Within r2SCAN, CsGdCdO3 [Cmcm, #63] is found to have an electron mass (along c) of 0.46 m_e, an electron mass (along b) of 0.51 m_e and an electron mass (along a) of 0.54 m_e.

C16H16N2O2Pd [P21/c, #14] was studied in r²SCAN+rVV10, where its electron mass (along b) equals 3.5 m_e, its electron mass (at 8° from [10−1]) equals 4.9 m_e and its electron mass (at 10° from [101]) equals 11 m_e.

CsNiRhBr6 [P312] was studied in r²SCAN+U+rVV10, where its electron mass (in the ab plane) equals 6.2 m_e and its electron mass (along c) equals 8.9 m_e.

Within r²SCAN+rVV10, TlAgSr2Br6 [R3] is found to have an electron mass (in the ab plane) of 0.61 m_e and an electron mass (along c) of 2.0 m_e.

thallium gallium diselenide [I4/mcm, #140] was studied in r²SCAN+rVV10, where its electron mass (in the ab plane) equals 0.47 m_e and its electron mass (along c) equals 0.27 m_e.

C12H12N2OS [P21, #4] was studied in r²SCAN+rVV10, where its electron mass (at 13° from [10−1]) equals 2.2 m_e, its electron mass (at 26° from [101]) equals 2.7 m_e and its electron mass (along b) equals 12 m_e.

CaCe2PN5 [I4/mcm, #140] was studied in r2SCAN, where its electron mass (in the ab plane) equals 11 m_e and its electron mass (along c) equals 8.1 m_e.

Within r²SCAN+rVV10, La2AtBr5 [Pm, #6] is found to have an electron mass (at 3° from [101]) of 21 m_e and an electron mass (at 6° from [10−1]) of 23 m_e.

LiHgPO4 [P-421m, #113] was studied in r2SCAN, where its electron mass (in the ab plane) equals 0.35 m_e and its electron mass (along c) equals 0.76 m_e.

RbBiIn2Br6 [R3] was studied in r²SCAN+rVV10, where its electron mass (in the ab plane) equals 1.9 m_e and its electron mass (along c) equals 1.5 m_e.

Within r²SCAN+rVV10, TlAlThS4 [P21/m, #11] is found to have an electron mass (along b) of 1.1 m_e, an electron mass (at 11° from a) of 1.4 m_e and an electron mass (at 11° from the normal to the ab plane) of 5.6 m_e.

Sr2Np2O7 [P21/m] was studied in r2SCAN, where its electron mass (along b) equals 32 m_e.

Within r2SCAN, CaBi2O4 [C2/c] is found to have an electron mass (at 9° from the normal to the ab plane) of 0.63 m_e, an electron mass (at 9° from a) of 0.94 m_e and an electron mass (along b) of 2.9 m_e.

Within r²SCAN+U, CsMnP4O12 [P21, #4] is found to have an electron mass (along [101]) of 11 m_e.

Within r²SCAN+rVV10, KZn2TlSb2 [P-3m1, #164] is found to have an electron mass (in the ab plane) of 0.25 m_e and an electron mass (along c) of 0.32 m_e.

Cs2SiTeS2 [C2/m, #12] was studied in r²SCAN+rVV10, where its electron mass (at 13° from the normal to the bc plane) equals 0.86 m_e, its electron mass (at 13° from c) equals 4.1 m_e and its electron mass (along b) equals 4.2 m_e.

Rb2SeI2Cl4 [I4/m, #87] was studied in r²SCAN+rVV10, where its electron mass (in the ab plane) equals 0.72 m_e and its electron mass (along c) equals 0.19 m_e.

Within r2SCAN, BiGeSbO6 [P312, #149] is found to have an electron mass (in the ab plane) of 0.37 m_e and an electron mass (along c) of 0.72 m_e.

Sr6ScAl(BO3)6 [R-3, #148] was studied in r2SCAN, where its electron mass (in the ab plane) equals 32 m_e.

Within r2SCAN, Li4Sc3PuSe8 [R-3m, #166] is found to have an electron mass (in the ab plane) of 3.5 m_e and an electron mass (along c) of 15 m_e.

Within r²SCAN+U, CoFeV4O12 [P1, #1] is found to have an electron mass (at 22° from a) of 3.6 m_e, an electron mass (at 22° from [10−1]) of 9.6 m_e and an electron mass (at 22° from [01−1]) of 13 m_e.

Within r2SCAN, Ag3PdSc3O8 [C2/m, #12] is found to have an electron mass (along b) of 0.94 m_e, an electron mass (at 6° from a) of 1.4 m_e and an electron mass (at 6° from the normal to the ab plane) of 4.5 m_e.

C3H6O2 [Pnma, #62] was studied in r²SCAN+rVV10, where its electron mass (along a) equals 1.6 m_e, its electron mass (along b) equals 7.3 m_e and its electron mass (along c) equals 7.7 m_e.

Within r²SCAN+rVV10, CsKAgP [P21/m, #11] is found to have an electron mass (along b) of 0.21 m_e, an electron mass (along a) of 0.52 m_e and an electron mass (normal to the ab plane) of 0.86 m_e.

YSbF8 [P21/m, #11] was studied in r2SCAN, where its electron mass (along b) equals 0.79 m_e, its electron mass (at 19° from c) equals 0.93 m_e and its electron mass (at 19° from the normal to the bc plane) equals 1.2 m_e.

Rb2K2OsO4 [C2/m, #12] was studied in r2SCAN, where its electron mass (at 7° from a) equals 6.5 m_e, its electron mass (along b) equals 7.5 m_e and its electron mass (at 7° from the normal to the ab plane) equals 22 m_e.

Within r2SCAN, Sr6Sb2O11 [P1, #1] is found to have an electron mass (at 5° from [1−10]) of 0.45 m_e, an electron mass (at 7° from [110]) of 0.49 m_e and an electron mass (at 4° from the normal to the ab plane) of 0.57 m_e.

Within r²SCAN+rVV10, Rb4HgP2S8 [P-1, #2] is found to have an electron mass (at 20° from [1−10]) of 0.89 m_e, an electron mass (at 25° from [110]) of 1.1 m_e and an electron mass (at 19° from the normal to the ab plane) of 5.6 m_e.

Within r2SCAN, Pr2HfS5 [Pnma, #62] is found to have an electron mass (along b) of 0.52 m_e, an electron mass (along a) of 0.64 m_e and an electron mass (along c) of 0.73 m_e.

Sc(BF4)3 [P63/m, #176] was studied in r2SCAN, where its electron mass (in the ab plane) equals 46 m_e and its electron mass (along c) equals 4.9 m_e.

SrTi4O8 [C2/m, #12] was studied in r²SCAN+U, where its electron mass (along b) equals 1.0 m_e, its electron mass (at 8° from c) equals 12 m_e and its electron mass (at 8° from the normal to the bc plane) equals 41 m_e.

Be3(PO4)2·2H2O [C2/c] was studied in r2SCAN, where its electron mass (at 15° from [10−1]) equals 0.54 m_e, its electron mass (along b) equals 0.55 m_e and its electron mass (at 14° from [101]) equals 0.58 m_e.